Simulation summary

Calculations on the reaction cyclo[CCHCH2CHCHCHCHCH]* + O* → cyclo[CCCH2CHCHCHCHCH]* + OH* on Rh(100) with harmonic transition-state theory on rev-vdW-DF2 (remark: this method missed its lab check on barriers) yield a 200 °C forward rate constant per site at unit coverages, log10(k/s⁻¹) of 1.6, a 300 °C forward rate constant per site at unit coverages, log10(k/s⁻¹) of 3.5, a 400 °C forward rate constant per site at unit coverages, log10(k/s⁻¹) of 4.8 and a log10 of the reverse rate constant in s⁻¹ at 300 °C, per site at unit coverages of 2.1. With RPBE//rev-vdW-DF2, we obtain for the reaction Al(CH3)3* → Al(CH3)2* + CH3* on Al-terminated Al3Ti(110) precovered with 8.6 Br per nm² (1.4 nm² cell) (remark: the surface itself rearranges; the layer rearranges into a lower form than its reference; an adsorbed state may be short-lived; it may split as it lands; the layer has a lower arrangement that the search missed; counts from the reactant's rearranged layer; the top may be too high, as its layer is in a higher form than the reactant's; may include a further rebuilding of the surface; the reactant is unbound in this method, so this means little) a barrier height from the adsorbed reactant to the transition state of 1.17 eV. Calculations on Ca on Al's site next to interstitial Cu in alpha-Al2O3 in R-3c (charge -1, spin 1/2, about C3 symmetry, nucleus: Al with 3 O at 1.78 Å and 1 Cu at 2.14 Å, with the most spin) with r2SCAN on HSE06 geometries (remark: this charge is never the stable one) yield a ²⁷Al nuclear quadrupole coupling constant (NQCC) of -13.3 MHz and a spin-up minus spin-down electron count in the atom's Voronoi cell of 0.280 electrons. With DFT-PBEsol, we obtain for perovskite KTaO3 with 4 Na for K in 8 formula units (one quasi-random cell, stress-free, space group Pmmm) (remark: not checked against measurements; functionals give different space groups) an ω_min of the optical phonons at Γ (40-atom cell, nonanalytic term excluded) of 38 cm^-1 and a highest zone-centre optical phonon frequency in the 40-atom cell without LO-TO splitting of 945 cm^-1. Calculations on a defect pair of an O vacancy defect and an O vacancy defect in alpha-quartz SiO2 in P3_221, #154 (spin state with total moment 1 μB for defect charge +3 and 0 μB for defect charge +2, metastable form of the defect at charge +2) with DFT-r2SCAN (remark: one charge is never the lowest (negative U); an unsure charge correction; this method missed its lab check) yield a (3+/2+) triple donor level above the valence band of 1.15 eV and a (3+/2+) triple donor level below the conduction band of 5.45 eV. Calculations on a defect pair of a W dopant on a Hf site and a Mg dopant on a Hf site in baddeleyite-type HfO2 (charge -2, spin 1, about C1 symmetry, nucleus: W with 7 O at 1.96 to 2.22 Å, part of the defect and with the most spin) with DFT-HSE06 (remark: transition-metal guests' couplings missed their lab check; much of the isotropic part may be the PAW potential's error; the PAW potential made test molecules' isotropic parts too large; the orbital term is left out, and may be large; the isotropic part lacks core polarization; in a test radical the isotropic part was over 25% off the all-electron value) yield a ¹⁸³W hyperfine tensor principal value of smallest magnitude of -155 MHz, a ¹⁸³W hyperfine tensor principal value of intermediate magnitude of -176 MHz and a largest-magnitude principal value of the ¹⁸³W hyperfine tensor of -197 MHz. Calculations on gaseous CoOI2 (name: diiodooxocobalt) with binary-encounter-Bethe (BEB) theory on G0W0 levels//ωB97X-D3(BJ) (remark: not checked against measurements; a ground state's spin is unsure) yield a 70 eV total electron ionisation (EI) cross-section of 14.6 Å², a 100 eV total electron ionisation (EI) cross-section of 14.2 Å², a 200 eV total electron ionisation (EI) cross-section of 11.4 Å², a 500 eV total electron ionisation (EI) cross-section of 6.93 Å² and a 1000 eV total electron ionisation (EI) cross-section of 4.28 Å². Calculations on a C atom (bonded to 1 H at 1.11 Å and 3 Si at 1.94 to 1.98 Å; bonded to the added H; 3.8 Å into the 4H-SiC from the interface) at interstitial H (charge +1; 4.8 Å into the 4H-SiC from the interface) in a stack of SiO2 (nitrided) on SiC (4H polytype, (11-20) plane) with HSE06 ΔSCF (remark: atoms' shifts narrowly missed their lab check; one small model of the interface) yield a C 1s XPS chemical shift from the mean binding energy in the defect-free 4H-SiC interior of 1.63 eV. With r2SCAN ΔSCF on HSE06+D3(BJ) geometries, we obtain for an S atom (bonded to 3 Mo at 2.36 to 2.37 Å; 3.2 Å from the defect's centre; 1.4 Å into the monolayer MoS2 from the other interface) at an S vacancy (charge -2; spin moment 2 μB; 1.6 Å into the monolayer MoS2 from the interface) in a stack of amorphous Al2O3 on single-layer MoS2 (remark: atoms' shifts narrowly missed their lab check; one small model of the interface; the mean of any spin-split line) a S 2p core-level shift from the average line within undefected single-layer MoS2 of -0.99 eV. Calculations on a Rh dopant on an In site in rhombohedral zinc indium gallium oxide (ZnInGaO4) in R3m, #160 (ordered structure, neutral defects, concentration 1 × 10²⁰ cm⁻³, directionally averaged) with r2SCAN + T-matrix and Boltzmann transport (remark: this method missed its lab check; the real, disordered material conducts heat much less well) yield a phonon heat conductivity at a temperature of 200 K of 39.1 W/m-K, a phonon heat conductivity at a temperature of 400 K of 16.2 W/m-K and a phonon heat conductivity at a temperature of 600 K of 10.2 W/m-K. With r2SCAN+rVV10//rev-vdW-DF2, we obtain for the reaction Ir(C2H4)2Cp(g) + 9/8 NH3(g) → Ir(s) + 7/8 CpH(g) + 7/4 C2H4(g) + 9/8 HCN(g) + 3/2 H2(g) (remark: this method missed its lab check, putting depositions too far uphill) a ZPE-uncorrected reaction energy (electronic energies only) of 2.59 eV, a Gibbs free energy of reaction at 200 °C and 1 bar partial pressure of each gas of -0.10 eV, a Gibbs free energy of reaction at 300 °C and 1 bar partial pressure of each gas of -0.56 eV and a Gibbs free energy of reaction at 400 °C and 1 bar partial pressure of each gas of -1.02 eV. Calculations on an individual Ti atom on the (100) surface of Ag with RPBE (remark: the same calculation in r2SCAN+rVV10 missed its lab check on metal adatoms) yield an adatom binding energy relative to the free atom (negative = bound) of -2.494 eV. With HISS, we obtain for the fluorine-on-oxygen substitutional defect in amorphous indium-gallium-zinc oxide (In:Ga:Zn molar ratio of 2:1:2) (remark: a learned potential made the glass; not checked against measurements; a lower hop is often missed; one hop doesn't show how mobile it is) a standard deviation over sites of the lowest single-hop barrier for F migration, charge +1 of 0.65 eV. With DFT-r2SCAN, we obtain for a Mg dopant on a Ga site in gallium nitride (GaN) (charge -1, C3v symmetry, local vibrational mode: the 2nd highest of 2, in a phonon gap) (remark: its lab check passed, but had no case like this) a vibrational frequency in the harmonic approximation of 367 cm^-1 and a harmonic mode frequency ω (defect Mg as ²⁶Mg instead of ²⁴Mg) of 362 cm^-1. With PBEsol at r2SCAN's lattice, we obtain for a defect pair of interstitial H and an O vacancy defect in α-BeO (q = -1, point group Cs) an average distance between the defect H atom and 2 neighboring Be atoms of 1.380 Å. Calculations on gaseous MoH3Cl with ωB97M-V//ωB97X-D3(BJ) (remark: the singlet is spin-contaminated, so the true gap may be twice this) yield a relative energy of the singlet (triplet taken as zero) of 42.6 kJ/mol. Calculations on N2O adsorbed on the (0001) surface of Ru precovered with 3.1 Me-amd per nm² (1.59 nm² cell, Me-amd: N,N'-dimethylacetamidinate) with RPBE//rev-vdW-DF2 (remark: the same calculation in rev-vdW-DF2 missed its lab check on clean surfaces; an adsorbed state may be short-lived; the clean surface's cell may differ in width) yield a change in adsorbate binding energy from the clean surface (positive = weakened, negative = strengthened) of 0.65 eV. Calculations on an ordered monolayer of the phosphonic acid C6H7O3P (R-PO(OH)2 → RPO3H* + H*, R = phenyl, H* on a surface anion) on bare AlN(10-10) (2.59 molecules per nm², 2 per cell) with rev-vdW-DF2 (remark: this kind of calculation missed its lab check; such tilts were far too large; protons moved, so the layer isn't quite the equation's product) yield a mean tilt angle θ of the tails relative to the surface normal of 25.5 degrees. Calculations on As-doped wurtzite Al0.75Sc0.25N (8.33% anion substitution) (fully relaxed, one Al36Sc12N44As4 SQS, uniform switching through the layered hexagonal (P6_3/mmc) structure) with r2SCAN+rVV10 yield an average displacement of the anions with respect to the cations of 1.039 Å and an effective anion charge averaged over the switching path of -2.98 e. With LAK with a full core hole on r2SCAN geometries, we obtain for an O atom (of a hydroxyl; neighbours In at 2.17 Å (which has 5 O), In at 2.19 Å (6 O); H at 0.991 Å; 0.99 Å from the defect) at interstitial H (charge +1; as a hydroxyl; nearest metals In at 2.4 Å, In at 2.7 Å, In at 2.8 Å, In at 2.9 Å and In at 3.3 Å) in In-Zn-O in the amorphous phase (In:Zn at. ratio 2:1) (1 eV line broadening, absolute energy scale set by the measured peak of ZnO) (remark: such values missed their lab check; a learned potential made the glass) an oxygen K-edge photoabsorption onset (defined by σ reaching 0.25 Mb) of 533.17 eV, an E_centroid (O K-edge XAS, 528–548 eV) of 539.26 eV, a location of the 1st of 2 maxima in the O K-edge absorption cross-section of 536.8 eV and a photon energy of O K-edge absorption peak 2 of 2 of 538.7 eV. Calculations on a Ni dopant on an Y site in cubic Y2O3 (charge 0, spin 1/2, on the Y site with 6 O at a mean 2.28 Å, about Ci symmetry, nucleus: Y with 6 O at 2.20 to 2.35 Å, 4.0 Å from the atom with the most spin, mean of 2 alike) with DD-PBE0 on HSE06 geometries (remark: hardly checked against measurements for such a metal; the isotropic part lacks core polarization) yield an isotropic HFCC of ⁸⁹Y of -0.92 MHz and a ⁸⁹Y dipolar hyperfine coupling constant T (A∥ = A_iso + 2T) of -0.24 MHz. Calculations on a Ca dopant on an In site in cubic indium aluminum phosphide (InAl3P4) in P-43m, #215 (atomically ordered alloy) with DFT-HSE06 (remark: not converged with the cell's size; a lower state may be missing; a charge may not be stable; the host's gap may be too narrow; not checked against measurements) yield a (+/0) donor level above the valence band of 0.03 eV and a donor ionization energy (+/0) of 2.37 eV. Calculations on one impact of a neutral 25 eV Ar atom on Si(100)-(2×1), with one Cl on each dimer atom, after 6.8 exchanges per nm² of Cl for F (incident along the normal, on a line that passes 1.31 Å from Si 2.5 Å below the top and 0.63 Å from Si 3.8 Å below the top, slab at 0 K, depths below the host's highest atom, negative above it) with r2SCAN molecular dynamics (remark: one trajectory, not a mean) yield a potential energy gain after 541.1 fs of 12.42 eV. With r2SCAN+rVV10 on rescaled r2SCAN geometries, we obtain for Br bound to the Co vacancy in cubic cobalt silicide (CoSi) in P2_13, #198 (Br coordinated by 7 Si and 6 Co) (remark: not checked against measurements; the small cell strains the interstitial, raising its energy) a vacancy trapping energy of interstitial bromine neglecting zero-point energy (positive when trapping is favorable) of 4.25 eV and a Br–vacancy binding energy (relative to interstitial Br, positive for attraction, with r2SCAN ZPE correction) of 4.27 eV. With harmonic transition-state theory on r2SCAN+rVV10//rev-vdW-DF2, we obtain for the dissociation of adsorbed H2O to adsorbed OH and H on Mo(110) with 2.3 preadsorbed acetylacetonate ligands per nm² (1.75 nm² cell, acac: acetylacetonate) (remark: the same calculation in rev-vdW-DF2 missed its lab check on clean surfaces' barriers; the layer has a lower arrangement that the search missed; the barrier may be too high, as the path starts above the reactants' lowest state) a log10(kf/s⁻¹) at 200 °C of 8.4, a log10(kf/s⁻¹) at 300 °C of 9.3 and a log10(kf/s⁻¹) at 400 °C of 9.9. With rev-vdW-DF2, we obtain for an ordered monolayer of the phosphonic acid C18H39O3P (R-PO(OH)2 → RPO3H* + H*, R = octadecyl, H* on a surface anion) on ZrO2(001) (monoclinic, clean surface) (2-molecule cell, 2.48 molecules/nm²) (remark: this kind of calculation missed its lab check; protons moved, so the layer isn't quite the equation's product; includes a rearrangement of the surface) a SAM thickness (uncoated surface's top atom to molecules' top atom, H atoms excluded) of 11.8 Å. With non-spin-polarized r2SCAN+rVV10//rev-vdW-DF2, we obtain for the reaction CHCHCHC* → CCHCHC* + H* on C54-TiSi2(131) (remark: the same calculation in rev-vdW-DF2 missed its lab check; these minima needn't be the lowest) an ETS − E_min, with min the local minimum just before the transition state of 0.544 eV and a reverse barrier height measured from the first local minimum past the saddle point of 0.484 eV. Calculations on Hf0.25Zr0.75O2 in the antipolar Pbca structure with a cation-site Ge doping level of 3.12% (fully relaxed Zr24Hf7GeO64 supercell, one special quasi-random structure) with r2SCAN+rVV10 yield a mean net Bader charge of Ge of 2.48 e, a mean net Bader charge of Zr of 2.69 e, a mean net Bader charge of Hf of 2.73 e and a mean net Bader charge of O of -1.35 e. With PBEsol on r2SCAN+rVV10 geometries, we obtain for an isolated slab with 6 metal-atom layers built from bulk P21/c Hf0.5Zr0.5O2 in the (-111) orientation (Hf and Zr in alternate planes, with 2 H2O taken up on each face, doped with 1 La for Hf and 1 interstitial H per 44 Å² cell, dopants in the middle layers) (remark: not checked against measurements) an E_sol (from H2O and hexagonal La2O3, releasing m-HfO2) of 0.739 eV per La. Calculations on Al-terminated θ-CuAl2(001)/TiN(001) coincidence interface with Co on the Al site (Γ = 1/0.72 atoms/nm², 1:4 interface supercell, twisted by 0°, TiN lattice strained 0.3% and 0.3%) with DFT-r2SCAN (remark: not checked against measurements; an idealized interface, with no sites tried inside the TiN) yield a FS segregation energy on the TiN side of the fracture with respect to substitutional solute in bulk CuAl2 (negative favors segregation) of 2.58 eV. Calculations on H2(ads) → 2 H(ads) on Al-terminated Al3Ta(110), I precoverage 6.5 nm⁻² (1.4 nm² surface supercell) with harmonic transition-state theory on rev-vdW-DF2 (remark: this method missed its lab check on clean surfaces' barriers; the surface itself rearranges; the layer rearranges into a lower form than its reference; the layer has a lower arrangement that the search missed; the layer rearranges into a higher form than its reference, and a lower one may exist; the saddle is mainly another motion than the bond's breaking) yield a log10 of the reverse rate constant in s⁻¹ at 300 °C, per site at unit coverages of 3.7. Calculations on the second intermediate in the aqueous cleavage of the Ge-O bond of Ge(OGeH3)(OH)2-OGeH3 (a cluster model of GeO2) by HF with H3O⁺ (3 further explicit waters, etchant at 1 mol/L, its parts already together, associative path; at this point: adduct) with B3LYP-D4/C-PCM yield a germanium–oxygen separation along the bond to the leaving group of 1.956 Å, a d(Ge–F) of the new bond of 1.874 Å and a new bond–leaving group bond angle of 177 degrees.